First-principles data

DFT-r2SCAN predicts that the (11-20) surface of SrPt2Si (P6222) (7.2 Å film) has a DOS near EF (about ±0.2 eV) of 0.484 states/eV per atom.
DFT-PBEsol predicts that a (10-10)-oriented surface of Al1 Ta1 Ti1 (P63/mmc, #194) (7.9-Å-thick slab) has a DOS near EF (about ±0.2 eV) of 0.939 states/eV per atom.
MS-PBEl predicts that a (100)-oriented surface of Fe1 Hf1 P1 (Pnma, #62) (9.3-Å-thick slab) has a DOS near EF (about ±0.2 eV) of 0.562 states/eV per atom.
DFT-HSE06 gives a (010)-oriented surface of Mo3 Nb2 Ti1 (Cmm2, #35) (6.8-Å-thick slab) a DOS near EF (about ±0.2 eV) of 1.032 states/eV per atom.
HISS gives a (101)-oriented surface of Co2 Mo1 Ti3 (P4/mmm, #123) (8.6-Å-thick slab) a DOS near EF (about ±0.2 eV) of 0.430 states/eV per atom.
DFT-r2SCAN predicts that a (001)-oriented surface of Al1 Au4 (P213, #198) (3.5-Å-thick slab) (remark: doubtful) has a DOS near EF (about ±0.2 eV) of 0.304 states/eV per atom.
DFT-HSE06 predicts that a (100)-oriented surface of Al1 In2 Sc5 (I4/mmm, #139) (11.1-Å-thick slab) has a DOS near EF (about ±0.2 eV) of 0.832 states/eV per atom.
r²SCAN-L gives a (001)-oriented surface of In2 Ir1 La1 (Cmcm, #63) (16.3-Å-thick slab) a DOS near EF (about ±0.2 eV) of 0.581 states/eV per atom.
rMS-RPBEl predicts that a (010)-oriented surface of Ni8 Si2 Zn1 (Immm, #71) (9.3-Å-thick slab) has a DOS near EF (about ±0.2 eV) of 0.953 states/eV per atom.
HISS predicts that a (11-20)-oriented surface of Mo4 Nb1 Ru2 Ti1 (R-3m, #166) (8.8-Å-thick slab) has a DOS near EF (about ±0.2 eV) of 0.595 states/eV per atom.
DFT-r2SCAN gives a (11-20)-oriented surface of Ag2 Cu3 Pt1 (R3m, #160) (8.1-Å-thick slab) a DOS near EF (about ±0.2 eV) of 0.411 states/eV per atom.
HSEsol predicts that the (0001) surface of Au2CuZn4 (R-3m) (6.8 Å film) (remark: doubtful) has a DOS near EF (about ±0.2 eV) of 0.217 states/eV per atom.
DFT-HSE06 predicts that Rh1 Zn4 Zr5 (P4/mmm, #123) has a DOS near EF (about ±0.2 eV) of 0.377 states/eV per atom.
r²SCAN+SOC gives a (001)-oriented surface of Hf2 N5 Zr3 (I4/mmm, #139) (11.3-Å-thick slab) a DOS near EF (about ±0.2 eV) of 0.325 states/eV per atom.
BEEF-vdW predicts that P1 S2 Zr2 (R-3m, #166) has a DOS near EF (about ±0.2 eV) of 0.395 states/eV per atom, an isotropic shear modulus μ (Hill approximation) of 20.12 GPa, a Young's modulus (Voigt–Reuss–Hill average) of 50.89 GPa, an elastic stiffness coefficient c11 of 140.8 GPa, an elastic stiffness coefficient c12 of 37.26 GPa and an elastic stiffness coefficient c13 of 8.77 GPa.
vdW-DF3-opt1 gives CaCuIn2 (Cmcm) a DOS near EF (about ±0.2 eV) of 0.337 states/eV per atom.
DFT-HSE06 predicts that a (001)-oriented surface of B1 Cr1 Zr1 (P4/nmm, #129) (13.4-Å-thick slab) has a DOS near EF (about ±0.2 eV) of 0.386 states/eV per atom.
HISS predicts that the (100) surface of CoPd3Ni4 (I4/mmm) (9.2 Å film) (remark: doubtful: the cells may be in different spin or electronic states, so their differences needn't come from the stated change) has a DOS near EF (about ±0.2 eV) of 0.233 states/eV per atom, a spin polarisation of the electronic states near the Fermi level of -15.74 % and a highest spin magnetic moment among all atomic sites of 1.995 μ_B.
DFT-HSE06 predicts that the (001) surface of La4RhIn (C2/c) (8.4 Å film) has a DOS near EF (about ±0.2 eV) of 0.951 states/eV per atom.
DFT-r2SCAN gives a (11-20)-oriented surface of C2 Sb1 Sc4 Te1 (P-6m2, #187) (8.6-Å-thick slab) a DOS near EF (about ±0.2 eV) of 0.146 states/eV per atom.
DFT-PBEsol gives the (110) surface of Hf4MoPd3 (P4/mmm) (11.5 Å film) a DOS near EF (about ±0.2 eV) of 0.974 states/eV per atom.
DFT-r2SCAN predicts that a (010)-oriented surface of Ga3 Pd1 Sn1 (P21/m, #11) (5.8-Å-thick slab) (remark: doubtful) has a DOS near EF (about ±0.2 eV) of 0.370 states/eV per atom.
DFT-r2SCAN gives Cu2 Hf3 Rh1 (P4/mmm, #123) a DOS near EF (about ±0.2 eV) of 1.011 states/eV per atom.
DFT-PBEsol predicts that a (100)-oriented slab of Au7 Pd5 (film thickness ca. 13 Å, Miller–Bravais indices {10-12} in the hexagonal parent, Cd substitution at the outermost Au positions) has a DOS near EF (about ±0.2 eV) of 0.520 states/eV per atom.
DFT-HSE06 gives a (001)-oriented surface of In1 Ni4 Sn6 (I-42m, #121) (14.1-Å-thick slab) a DOS near EF (about ±0.2 eV) of 0.326 states/eV per atom.
DFT-PBEsol gives DyNi2Ge2 (I4/mmm) a DOS near EF (about ±0.2 eV) of 1.726 states/eV per atom, a spin polarisation of the electronic states near the Fermi level of -61.67 % and a highest spin magnetic moment among all atomic sites of 4.739 μ_B.
r²SCAN+SOC predicts that Ba1 Mg1 Pd1 Sr1 (R3m, #160) has a DOS near EF (about ±0.2 eV) of 0.676 states/eV per atom.
vdW-DF3-opt1 predicts that a (101)-oriented surface of Te4 Ti5 (I4/m, #87) (3.4-Å-thick slab) has a DOS near EF (about ±0.2 eV) of 0.940 states/eV per atom.
HSEsol predicts that the (100) surface of MgLaRhGe2 (I-4m2) (10.4 Å film) has a DOS near EF (about ±0.2 eV) of 0.451 states/eV per atom.
v2-sregTM gives the (110) surface of Sc2RuIn (P4/mmm) (6.9 Å film) a DOS near EF (about ±0.2 eV) of 0.875 states/eV per atom.
DFT-HSE06 predicts that a (101)-oriented surface of Co1 Hf4 P1 (P4/mcc, #124) (8.1-Å-thick slab) has a DOS near EF (about ±0.2 eV) of 0.540 states/eV per atom.
DFT-HSE06 gives a (11-20)-oriented surface of Al2 Ga3 Y1 (P-3m1, #164) (4.5-Å-thick slab) (remark: doubtful) a DOS near EF (about ±0.2 eV) of 0.516 states/eV per atom.